Ba3Sr4O7 [Immm], -3.6% uniaxial strain along [001], other dimensions held; rigid-ion Morse (force field); energy relative to the unstrained cell: 8.928 meV/atom; uniaxial stress, positive in tension: -4.410 GPa
N [P6₃/mmc], uniaxially strained by +1.5% along [112̄0]; BEEF-vdW; volume: 22.1 Å³ per atom
ZrMnCoGe [F4̄3m]; HSE06; computed band gap: 1.22 eV
MnCuZn₆ [P4/mmm], +2% equibiaxial strain in (001); r2SCAN+rVV10; volume: 13.5 Å³ per atom
HfMoCo4 [F-43m]; r2SCAN+rVV10; volume: 12.3 Å³ per atom
Ca4Ta2O9 [P63/m]; optPBE-vdW; hole mass (harmonic mean over directions): 2.894 m_e
BaMgO2 [P3121]; PBEsol (remark: without LO-TO splitting); highest zone-center phonon: 625 cm⁻¹
In₃Ga₂P₄As [Imm2], -1.5% equibiaxial strain in (001); HSE06; longest distance from In to its first shell of neighbours: 2.594 Å; strain normal to the (001) plane: 1.438 %
Mg₂CdZnTe₄ [Cm]; HSE06; computed smallest direct gap: 2.315 eV
Rb₂ZnSe₂ [Ibam]; AM05; volume: 32.4 Å³ per atom
Zr₃RhZn₃Ge₂ [P6̄2m]; PET-MAD-S 1.6 (machine-learned potential); volume: 17.0 Å³ per atom
Sn2Hg3Se2Te3 [R3m]; PBEsol; formation energy: -0.19 eV per atom
Al₃SnCu₂ [Fmm2]; PBEsol; longitudinal speed of sound in a polycrystal: 5.480 km/s; transverse speed of sound in a polycrystal: 3.042 km/s; elastic Debye temperature: 402.0 K
TlFeB₂O₆ [R3̄]; r2SCAN (remark: not the ground state); volume: 10.2 Å³ per atom
Gd3RbK2S6 [C2/m]; PBEsol; magnetic moment: 1.75 μB per atom
SrLiSF [P4/nmm]; RPA@r2SCAN; formation energy: -2.81 eV per atom